DFT results

Q: What does GGA-PBEsol give for the Σ3 (112)[1-10] symmetric tilt grain boundary in rock-salt TiC (remark: not checked against measurements)?
A: The interfacial work of separation is 5.21 J m-2.

Task: estimate the LAK on r2SCAN geometries result for an In atom (bonded to 5 O; 3.39 Å from the defect) at an O vacancy (charge +2; the missing O was bonded to 2 In, 1 Ga and 1 Zn; nearest metals Ga at 2.1 Å, Zn at 2.4 Å, In at 2.4 Å, In at 2.6 Å and Ga at 3.2 Å) in amorphous In-Ga-Zn oxide (In:Ga:Zn = 2:1:2) (remark: such values missed their lab check, which had only other elements; a learned potential made the glass).
Answer: indium-115 quadrupolar coupling C_Q 168 MHz